monoclinic InBr2I [C2/m] | rev-vdW-DF2 (remark: without LO-TO splitting) | maximum zone-center phonon frequency (no LO-TO splitting) 157 1/cm
tetragonal ordered CuNiAs0.5P0.5 [P4mm] | PET-OMat-S (machine-learned potential) (remark: without LO-TO splitting) | maximum zone-center phonon frequency (no LO-TO splitting) 343 1/cm
L12 TiAl3, ε_biax = -0.5% in the (001) plane | LAK | DOS within ~0.2 eV of EF 0.539 states/eV per atom | Fermi-surface average of vF 5.512 10⁵ m/s | E_strained − E_unstrained 2.182 meV/atom | average in-plane stress (tensile positive) -1.372 GPa
Ti2AgAl3 [Cmmm], -1.5% biaxial strain in the (010) plane | HSE06 hybrid DFT | DOS within ~0.2 eV of EF 0.278 states/eV per atom | E_strained − E_unstrained 5.069 meV/atom | average in-plane stress (tensile positive) -3.451 GPa
BaSrCa2Si2 [Pmn21] | HSE06 hybrid DFT | calculated lowest direct bandgap 0.774 eV
tetragonal BiSeO [I4/mmm] | SCAN+rVV10 | calculated lowest direct bandgap 0.761 eV
rhombohedral GeSbTe3 [R3m], uniaxial [1-100] strain of -2.4% | DFT-LDA (remark: without LO-TO splitting) | maximum zone-center phonon frequency (no LO-TO splitting) 188 1/cm
cubic Cu3ZnO4 [P-43m] | PBEsol+DMFT | calculated band gap 3.0 eV
orthorhombic ordered Ta1.5Nb2.5Au [Amm2], at 8 gigapascals | r2SCAN meta-GGA | lowest ω_opt(Γ) (< 0 if imaginary) 43.87 1/cm
In2Al2SbAs3 [P-4m2], +1.5% uniaxial strain along [001] | DFT-LDA | calculated lowest direct bandgap 0.283 eV
MgHf3N [Pm-3m] | PET-OMAD-S (machine-learned potential) | formation energy from the elements -0.8 eV atom⁻¹
monoclinic AlInGaBSb4 [Pm] | HSE06 hybrid DFT | mean atomic volume 27 Å³ per atom